Computed values

H-covered Si(001)-2×1, strained by −1.5% in its plane, reaction H* + H* → H2(g) (recombinative desorption) with one atom from each of two neighbouring top atoms that aren't dimerised (SiH-H and SiH-H), 2.29 nm² cell
functional: ωB97M-V//r2SCAN+rVV10
remark: r2SCAN+rVV10 missed its lab check on barriers; a lower path may exist
activation energy barrier (E_a): 2.97 eV
reverse barrier from the adsorbed products: 2.73 eV

α-cristobalite SiO2(101) surface with 4.9 single silanols/nm², etch step (*O)2SnF2 + HF(g) + H2O(g) → (*O)SnF3···*OH + H2O(g) (HF adding across the Sn-O back bond, with H2O as the proton's relay; once the site has reacted with 1 HF; Sn in place of the reacting Si atom; the site also has a dative bond to *OH), computational cell spanning 1.63 nm² in the surface plane
functional: RPBE//r2SCAN+rVV10
remark: r2SCAN+rVV10 missed its lab check on barriers; a barrierless path may exist; a higher saddle may lie on the way; the saddle covers only a later part of the step
E_a from the start of the path: 0.59 eV
TS energy relative to isolated reactants: -0.25 eV
overall activation energy (maximum energy rise from any state to any later state, desorption included): 0.59 eV